First-principles data

Compound & Space group & System & Functional & Remark & Result & measured \\
\hline
RhPtPb4 & Cmme & (110) surface, 5.1 Å film & GGA-PBE & - & avg. NN distance r_NN 2.747 Å; slab thickness between the outermost nuclei 4.163 Å; shortest interatomic distance 2.619 Å & - \\
zincblende cadmium selenide & - & (110) slab, 8.7 Å thin film & GGA-PBE & - & specific surface energy 0.26 J m⁻² & - \\
In2O3 & Pbcn & - & r²SCAN & - & heat of formation -1.81 eV/atom & In2O3 (Ia-3): formation enthalpy = -222.47 kcal/mol, or -1.9294 eV/atom (298 K) \\
3R-tungsten disulfide & - & two-dimensional structure, number of layers: 3 & HSE06@PBE & doubtful & electron affinity (EA) 3.57 eV & - \\
Sn4S6TeSe & R3m & - & r²SCAN & - & average electron effective mass 0.39 mₑ & - \\
Mg3NP & Pnma & - & PET-OMAD-S (machine-learned potential) & without LO-TO splitting & highest-frequency Γ mode without LO–TO splitting 575 cm-1 & - \\
Cs3Rb3Cl3IBr2 & Cmm2 & - & PBEsol+D3(BJ) & - & computed widest DOS gap near the Fermi level E_F 4.111 eV; computed energy of the lowest unoccupied state relative to the highest occupied state 4.111 eV & - \\
SnWS2Te2 & Imm2 & (110) slab, 16.1 Å thin film & revPBE & doubtful: it includes the strain energy of another functional's geometry & specific surface energy 0.11 J m⁻² & - \\
MnP-type palladium monosilicide & Pnma & (001) slab, 6.1 Å thin film & LDA & - & electronic density of states near the Fermi level (within about 0.2 eV) 0.460 states/eV per atom & - \\
TaNbC & P3m1 & V substituting for Nb, 1 in 9 & r²SCAN & - & electronic density of states near the Fermi level (within about 0.4 eV) 0.316 states/eV per atom & - \\
ZrGeSi4N8 & C2/m & - & PET-OMAD-S (machine-learned potential) & - & heat of formation -0.85 eV/atom & - \\
MoSi4C5 & P3m1 & neutral vacancy on the carbon sublattice (V_C) (site 3 of 5), periodic cell with 40 atoms & GFN1-xTB (tight binding) & - & electronic density of states near the Fermi level (within about 0.4 eV) 0.336 states/eV per atom & - \\
Ti3GeO8 & P3m1 & - & WC & - & mean atomic volume 23.6 Å³ per atom & - \\
GaAl2NP2 & P3m1 & (11-20) slab, 7.3 Å thin film & HSE03 & - & electron affinity (EA) 3.89 eV & - \\
BiScO2Te & I4mm & cadmium incorporated on the bismuth sublattice (Cd_Bi), site fraction 1/5 & GGA-PBE & - & unit cell dimension a 3.847 Å; c-axis lattice parameter 12.65 Å; mean distance between the dopant and its 4 nearest neighbours 2.459 Å; change in average atomic volume 0.312 % & - \\
zincblende silicon carbide & - & - & r²SCAN & - & largest normal-mode wavenumber at the simulation cell's Brillouin-zone center 834.0 cm-1; mixing enthalpy (reference states: C and Si, both in space group Fd-3m) -355.8 meV atom⁻¹ & - \\